First-principles data

NiPdSi in P-62m by DFT-HSE06 => C44 105.4 GPa, ν (Hill average) 0.391, vL (polycrystal) 5.467 km s⁻¹, transverse sound velocity vt of the polycrystalline aggregate 2.317 km s⁻¹, Debye temperature (elastic) 335.4 K
Al3 Au1 Pt2 Zr3 in #189, (10-10)-oriented surface, 5.9 Å slab by SOGGA => theoretical VBM–CBM gap 0.00 eV
Al2 Ge1 Ni5 in #12, substitutional Ga impurity at the Ge site (Ga_Ge), 1 of 4 replaced by DFT-r2SCAN => substitutional energy -0.33 eV
Au2 Cu1 La1 in #63 by DFT-PBEsol => vL (polycrystal) 3.183 km s⁻¹, transverse sound velocity vt of the polycrystalline aggregate 1.406 km s⁻¹, Debye temperature (elastic) 172.1 K